According to r2SCAN, the (110) face of tetragonal Hf2NbGe (space group P4/mmm) (film thickness 9.8 Å) has a work function of 4.30 eV. At the WC level, the (110) face of orthorhombic Pt3Au (space group Pmmm) (film thickness 11.4 Å) shows a work function of 5.75 eV. According to HSE12, a sheet of Ti3VTe8 (space group R-3m) (1 layer) (remark: doubtful) has a work function of 5.24 eV. At the r2SCAN level, the (100) face of tetragonal MnAg3Se4 (space group I-42m) (film thickness 5.8 Å) shows a work function of 5.44 eV. According to MS1, the (10-10) face of hexagonal HfRhAs (space group P-62m) (film thickness 22.9 Å) has a work function of 3.67 eV. According to r2SCAN, the (10-10) face of hexagonal LuRe2 (space group P6_3/mmc) (film thickness 13.8 Å) has a work function of 3.45 eV. According to HSE06, the (10-10) surface of Ru5Co (space group R32) (6.6 Å film) (remark: doubtful) has a work function of 4.36 eV. According to r2SCAN+D3(BJ)-ATM, the (110) surface of MgLa2Zn (space group Fm-3m) (13.4 Å film) has a work function of 3.30 eV. At the HSE06 level, the (110) surface of W4Mo3 (space group C2/m) (4.3 Å film) shows a work function of 4.61 eV. At the PBEsol level, the (001) face of tetragonal NbMn4P2 (space group P4_2/mnm) (film thickness 3.6 Å) shows a work function of 4.56 eV. According to HISS, the (001) face of orthorhombic ZrGe3 (space group Cmcm) (film thickness 9.6 Å) has a work function of 4.42 eV. At the mBEEF level, the (11-20) face of trigonal BaPdSbO6 (space group P312) (film thickness 7.9 Å) shows a work function of 7.04 eV. According to PBEsol, the (110) face of tetragonal Fe4Rh5Zn (space group P4/mmm) (film thickness 8.4 Å) has a work function of 4.93 eV. According to LDA, a two-dimensional crystal of rhombohedral NiSeS (space group R-3m) (1-layer slab) has a work function of 5.15 eV. At the r2SCAN level, the (100) face of orthorhombic La2NiGaSi2 (space group Imm2) (film thickness 4.1 Å) shows a work function of 2.65 eV. According to r2SCAN, a (10-10) film of MoVC2 (about 10 Å thick, with Si for the outermost C) has a work function of 4.92 eV. According to LDA, the (100) face of orthorhombic TiCo2NiSi2 (space group Pmn2_1) (film thickness 7.2 Å) has a work function of 4.87 eV. At the optB88-vdW level, a (11-20) film of W2C (about 10 Å thick, with Mo for the outermost W) shows a work function of 3.24 eV. At the PBEsol level, the (110) face of orthorhombic SrCuMnSe3 (space group Cmcm) (film thickness 7.5 Å) shows a work function of 4.19 eV. At the PBEsol level, the (10-10) face of hexagonal SrAu2In (space group P6_3/mmc) (film thickness 8.3 Å) shows a work function of 3.46 eV. According to LDA, a (001) surface slab of WAl (around 11 angstroms thick, outermost aluminum swapped out for nickel) has a work function of 4.48 eV. At the r2SCAN level, the (001) face of orthorhombic MgScNi (space group Cmcm) (film thickness 9.4 Å) shows a work function of 3.50 eV. According to PBEsol, the (11-20) face of trigonal PdNiAuIn2 (space group P3m1) (film thickness 4.3 Å) has a work function of 4.46 eV. At the HSE06 level, the (11-20) face of trigonal Mo3MnGa2C2 (space group P3m1) (film thickness 4.5 Å) shows a work function of 4.02 eV. At the r2SCAN level, the (10-10) face of trigonal Sc3RuPt2 (space group P-3m1) (film thickness 11.8 Å) shows a work function of 3.53 eV. At the r2SCAN+rVV10 level, the (10-10) face of hexagonal Ca2Cu3Zn (space group P6_3/mmc) (film thickness 4.6 Å) shows a work function of 2.68 eV. At the LDA level, the (110) face of CsCl-type ScIr (film thickness 6.8 Å) shows a work function of 4.14 eV. According to HISS, the (100) surface of AgCu (space group P4/nmm) (8.5 Å film) has a work function of 4.19 eV. At the PBEsol level, the (100) face of tetragonal Ni4Cu3Zn (space group I4/mmm) (film thickness 7.9 Å) shows a work function of 5.02 eV. At the PBEsol level, the (10-10) face of hexagonal Ba2Mg6Sn3 (space group P-62m) (film thickness 7.6 Å) shows a work function of 3.24 eV. According to r2SCAN, the (101) face of tetragonal Ta3Mo (space group P4/nmm) (film thickness 9.4 Å) has a work function of 3.70 eV. According to PBEsol, the (10-11) face of rhombohedral Y4Ir2Pd (space group R-3m) (film thickness 8.2 Å) has a work function of 2.80 eV.